Computed values

Within r2SCAN, an O vacancy near the interface of amorphous ZrO2 on amorphous Al2O3 (0.6 Å into the amorphous ZrO2 from interface 1) (remark: one site in one model; the glass itself may hold the carrier; a lower structure may be missing; the same calculation in HSE06 missed its lab check) is found to have a thermodynamic transition level ε(+2/+1) relative to the valence band maximum of amorphous ZrO2 of 3.22 eV.